Compound, Symmetry, Case, Method, Remark, Result, measured
Rb3ErV2O8, P-3m1, +1.2% biaxial strain in the (11-20) plane, DFT-PBEsol, not the ground state, cell length a 5.998 Å; lattice constant c 7.886 Å; density 4.453 g/cm³; average nearest-neighbour interatomic distance 1.996 Å; min. Er–1NN distance 2.231 Å; first-shell Er bond distance (max.) 2.247 Å, -
Al₂GaIn₅N₂P₆, Cm, [001] axis strained uniaxially by -1%, DFT (r2SCAN), -, cell length a 25.66 Å; lattice parameter b 3.912 Å; lattice constant c 6.696 Å; density 4.520 g/cm³; average nearest-neighbour interatomic distance 2.290 Å; min. In–1NN distance 2.168 Å, -
Ni₅PdPt₄, P4/mmm, -, DFT-PBEsol, -, cell length a 2.679 Å; lattice constant c 17.81 Å; density 15.33 g/cm³; average nearest-neighbour interatomic distance 2.598 Å, -
IrGa4Al, I4/mcm, -1.2% biaxial strain in the (001) plane, DFT (r2SCAN), -, cell length a 6.359 Å; lattice constant c 9.692 Å; density 8.441 g/cm³; average nearest-neighbour interatomic distance 2.572 Å; min. Ir–1NN distance 2.423 Å; first-shell Ir bond distance (max.) 2.646 Å, -
NbSe₈W₃, Imm2, -, r2SCAN+D3(BJ), -, cell length a 3.341 Å; lattice parameter b 25.89 Å; lattice constant c 5.785 Å; density 8.472 g/cm³; average nearest-neighbour interatomic distance 2.537 Å, -
HfSe₂SnTe₂, Pm, -, r2SCAN+D3(BJ), -, cell length a 6.990 Å; lattice parameter b 3.828 Å; lattice constant c 13.21 Å; density 6.677 g/cm³; average nearest-neighbour interatomic distance 2.754 Å; β angle of the conventional unit cell 90.36 deg, -
AsP₃Sc₂Ti₆, Amm2, -, DFT (r2SCAN), -, cell length a 5.204 Å; lattice parameter b 5.204 Å; lattice constant c 14.16 Å; density 4.720 g/cm³; average nearest-neighbour interatomic distance 2.621 Å, -
TaNb3As2N2, Cm, at 3 GPa, DFT (r2SCAN), -, cell length a 11.35 Å; lattice parameter b 3.110 Å; lattice constant c 6.540 Å; density 9.523 g/cm³; average nearest-neighbour interatomic distance 2.337 Å; min. N–1NN distance 2.238 Å, -
AlGaS₄Zn, I4̄, -, DFT (r2SCAN), -, cell length a 5.303 Å; lattice constant c 10.38 Å; density 3.302 g/cm³; average nearest-neighbour interatomic distance 2.276 Å; min. S–1NN distance 2.261 Å; first-shell S bond distance (max.) 2.342 Å, -
AlGaPt₂Rh, Cmmm, +1.2% (100) biaxial strain, DFT (r2SCAN), -, cell length a 2.899 Å; lattice parameter b 17.02 Å; lattice constant c 5.998 Å; density 13.24 g/cm³; average nearest-neighbour interatomic distance 2.565 Å; min. Al–1NN distance 2.556 Å, -
MgZn5O6, C222, +1.6% biaxial strain in the (010) plane, DFT (r2SCAN), -, cell length a 4.630 Å; lattice parameter b 13.32 Å; lattice constant c 4.641 Å; density 5.188 g/cm³; average nearest-neighbour interatomic distance 1.975 Å; min. O–1NN distance 1.965 Å, -
face-centered cubic Al, -, -, DFT (r2SCAN), -, cell length a 3.994 Å; density 2.812 g/cm³; average nearest-neighbour interatomic distance 2.824 Å; min. Al–1NN distance 2.824 Å; first-shell Al bond distance (max.) 2.824 Å, "a = 4.05 Å (fcc, 298 K, X-ray diffraction), density = 2.7 g/cm³ (cubic, 293 K)"
HfO₃Zn, R3̄, -, DFT (r2SCAN), -, cell length a 5.326 Å; lattice constant c 14.02 Å; density 8.440 g/cm³; average nearest-neighbour interatomic distance 2.028 Å, -
Co₂CuSn₂, Pmma, -, DFT-PBEsol, -, cell length a 5.168 Å; lattice parameter b 4.066 Å; lattice constant c 7.077 Å; density 9.353 g/cm³; average nearest-neighbour interatomic distance 2.529 Å; min. Sn–1NN distance 2.507 Å, -
Al₂In₂P₃Sb, R3m, -2% (112̄0) biaxial strain, DFT (r2SCAN), -, cell length a 4.069 Å; lattice constant c 40.13 Å; density 4.242 g/cm³; average nearest-neighbour interatomic distance 2.449 Å; min. P–1NN distance 2.332 Å; first-shell P bond distance (max.) 2.540 Å, -
ZrCoSi, Pnma, -1.2% biaxial strain in the (010) plane, DFT (r2SCAN), -, cell length a 6.377 Å; lattice parameter b 3.881 Å; lattice constant c 6.991 Å; density 6.843 g/cm³; average nearest-neighbour interatomic distance 2.444 Å; min. Si–1NN distance 2.309 Å, -